| crystal | symmetry | system | experiment | method | remark | result |
|---|---|---|---|---|---|---|
| cubic YRu | Pm-3m, #221 | non-spin-polarized | - | r2SCAN meta-GGA | - | density 8.09 g/cm³; cohesive energy 5.50 eV per atom; N(E_F) 0.602 per eV per atom |
| tetragonal Rb4ZrTe4 | P42/nmc, #137 | - | - | r²SCAN+rVV10 | - | mean atomic volume 45.5 Å^3/atom |
| tetragonal Sr7AgSn8F48 | I4/mmm, #139 | - | - | r²SCAN0 | - | mean atomic volume 20.3 Å^3/atom |
| orthorhombic KVN2 | Pbca, #61 | - | - | r2SCAN meta-GGA | - | shear modulus G 37 GPa; E 93 GPa |
| tetragonal HgSb2 | I4122, #98 | - | - | r2SCAN meta-GGA | - | net magnetic moment μ 0.00 μB/atom |
| cubic pyrochlore Bi2Ti2O7 | - | (110)-oriented surface | - | r2SCAN meta-GGA | perhaps lowered by a distortion | surface energy γ 0.76 J/m^2 |
| Mn3Al2Ge | Cmmm | (100) surface | - | r2SCAN meta-GGA | - | surface energy γ 1.39 J/m^2 |
| Gd7BiNb8O32 | C2 | - | - | r2SCAN meta-GGA | - | shear modulus G 58 GPa; E 154 GPa |
| InTe2Se | P21/m | - | - | r²SCAN+rVV10 | - | theoretical band gap 0.00 eV |
| monoclinic Sc3Se2S2 | C2/m, #12 | - | - | r2SCAN meta-GGA | - | shear modulus G 47 GPa; E 114 GPa |
| ScSbTe3 | P21/m | - | - | a fit to the RPA's screening (on r²SCAN's bands) | - | screening wavenumber 1.18 Å⁻¹ |
| monoclinic TlAuBr4 | C2/c, #15 | - | - | r²SCAN+rVV10 | - | E_f -0.48 eV per atom |
| rhombohedral ZnHfO3 | R-3c, #167 | - | - | a learned potential, harmonic, on a structure that the potential relaxed and DFT didn't | - | lowest Γ-point optical phonon frequency from a machine-learned potential (negative if imaginary) -61 cm-1; ω_max(Γ) (MLIP, no LO-TO splitting) 767 cm-1; minimum phonon frequency over cell-doubling q-points with a machine-learned interatomic potential (negative values denote imaginary frequencies) -44 cm-1; wavenumber of the largest imaginary mode from a machine-learned force field (written as negative, 0 if absent) -61 cm-1; MLIP maximum phonon frequency 798 cm-1 |
| cubic V2WMo | F-43m, #216 | - | - | r2SCAN meta-GGA | - | E_f -0.09 eV per atom |
| monoclinic AgPd2F5 | C2/m, #12 | - | - | HSE06 hybrid DFT | - | theoretical band gap 2.36 eV |
| Ag16In15GaSe16S16 | C2 | - | - | HSEsol | - | density 5.44 g/cm³; formation energy ΔE_cp relative to the most competing phases 6 meV per atom |
| cubic LiIrAl2 | Fm-3m, #225 | - | - | r2SCAN meta-GGA | - | E_f -0.78 eV per atom |
| Li2BeSiO4 | Pc | - | - | HSE06 hybrid DFT | - | theoretical smallest direct gap 8.37 eV |
| tetragonal Pu2Pd2In | P4/mbm, #127 | - | - | r2SCAN meta-GGA | - | shear modulus G 31 GPa; E 84 GPa |
| orthorhombic TlSrVO4 | P212121, #19 | - | - | a search for surface states (r²SCAN) | - | theoretical in-gap extent of unoccupied surface states below the bulk CBM 0.12 eV; theoretical band gap narrowing due to occupied surface states 0.00 eV; theoretical total extent of surface states into the band gap 0.12 eV |
| orthorhombic Ti2AlGe3 | Amm2, #38 | (001)-oriented surface | - | r2SCAN meta-GGA | - | surface energy γ 1.16 J/m^2 |
| tetragonal Ta4GeB | P4/nbm, #125 | (101)-oriented surface | - | r2SCAN meta-GGA | - | surface energy γ 2.76 J/m^2 |
| Ba2YMn3O8 | P4/mmm | - | - | r2SCAN meta-GGA | - | elongation of the equilibrium crystal shape 1; flatness of the Wulff polyhedron 1.41; Wulff-averaged surface energy 1.05 J/m^2; E_form (5 nm NP) -2.631 eV per atom |
| monoclinic Ca11Al14O32 | C2, #5 | - | - | r2SCAN meta-GGA | - | r2SCAN-calculated ε_inf 2.55 |
| Er2GaS | Cmcm | (010) surface | - | r2SCAN meta-GGA | on (010), next to Er | DFT-r2SCAN reaction barrier for CH4 dissociation from the adsorbed molecular precursor 2.04 eV; r2SCAN CH4(g) dissociative chemisorption barrier 1.883 eV; dissociative chemisorption energy of CH4 with fragments on neighbouring sites at the r²SCAN level 0.77 eV; CH4 dissociation TS energy (r2SCAN) 1.88 eV |
| triclinic Hf7TaO16 | P1, #1 | - | - | HSE06 hybrid DFT | - | theoretical band gap 1.45 eV |
| hexagonal CaPd2Cu3 | P6/mmm, #191 | (21-31)-oriented surface | - | r2SCAN meta-GGA | - | surface energy γ 1.43 J/m^2 |
| monoclinic Sc6Se5 | C2/m, #12 | (131)-oriented surface | - | r2SCAN meta-GGA | - | work function 3.12 eV |
| orthorhombic CuPdAsSe2 | Cmc21, #36 | - | - | r²SCAN+rVV10 | - | density 6.91 g/cm³; formation energy ΔE_cp relative to the most competing phases -1 meV per atom; cohesive energy 3.72 eV per atom; N(E_F) 0.34 per eV per atom |
| Sc3InS6 | C2/c | (26-1) surface | - | r2SCAN meta-GGA | - | surface energy γ 0.47 J/m^2 |
| CaGa2S4 | Imma | - | CaGa2S4 (orthorhombic, Fddd): band gap = 4.2 eV | DD-RSH-CAM with spin-orbit coupling | - | theoretical band gap 1.01 eV |
| orthorhombic Ho2Hg3Pb3 | Pmmm, #47 | (112)-oriented surface | - | the study of adsorption in HSE06 (starting from r²SCAN's structures) | - | H adsorption energy (HSE06) -0.01 eV |